SiOCH model surface of methylated a-SiO<sub>2</sub> (2.8 Si-CH<sub>3</sub>/nm², 1.4 OH/nm²), bis(acetylacetonato)dicarbonylruthenium adsorbed on a full inhibitor layer of (dimethylamino)trimethylsilane (bound by SiMe3(NMe2) + H* → SiC3H9* + C2H7N; 0.7 per nm²), lateral cell area 1.45 nm², under 10 Pa of gas; transition-state theory on ωB97M-V//r2SCAN+rVV10 (remark: not checked against measurements; one patch of a glass that a learned potential made; the slab may have a lower form; with estimated vibrations); log10 of the equilibrium fractional coverage by the intact molecule, ignoring reactions (250 °C): -5.6
clean (110) facet of W, WOCl4 adsorbed, lateral cell area 1.13 nm², under 10 Pa of gas; transition-state theory on optB88-vdW//r2SCAN+rVV10 (remark: not checked against measurements; the adsorbed molecule has a nearly broken bond); log10 of the equilibrium fractional coverage by the intact molecule, ignoring reactions (250 °C): 0.0
clean (0001) facet of Ru, (cyclopentadienyl)tris(dimethylamido)hafnium adsorbed on a full inhibitor layer of N,N-dimethylaniline (bound by PhNMe2 → C8H10N* + ½ H2; 1.9 per nm²), lateral cell area 1.57 nm², under 10 Pa of gas; transition-state theory on r2SCAN+rVV10 (remark: not checked against measurements; with estimated vibrations); log10 of the equilibrium fractional coverage by the intact molecule, ignoring reactions (250 °C): -7.8
amorphous Si<sub>3</sub>N<sub>4</sub> with surface densities of 4.3 NH<sub>2</sub> and 4.3 NH per nm², RuO4 adsorbed on a full inhibitor layer of pivalic acid (bound by tBuCOOH + NH2* → C5H9O2* + NH3; 3.4 per nm²), lateral cell area 1.16 nm², under 10 Pa of gas; transition-state theory on rev-vdW-DF2//r2SCAN+rVV10 (remark: not checked against measurements; its electronic state is in doubt; one patch of a glass that a learned potential made; the slab has a lower form; with estimated vibrations); log10 of the equilibrium fractional coverage by the intact molecule, ignoring reactions (250 °C): -9.4
a-Al<sub>2</sub>O<sub>3</sub> slab with 7.2 surface OH per nm², HfCl4 adsorbed on a full inhibitor layer of acetic acid (bound by AcOH + OH* → C2H3O2* + H2O; 5.4 per nm²), lateral cell area 1.11 nm², under 10 Pa of gas; transition-state theory on ωB97M-V//r2SCAN+rVV10 (remark: not checked against measurements; one patch of a glass that a learned potential made; the reference layer relaxed to a lower form; the slab has a lower form; with estimated vibrations); log10 of the equilibrium fractional coverage by the intact molecule, ignoring reactions (250 °C): 0.0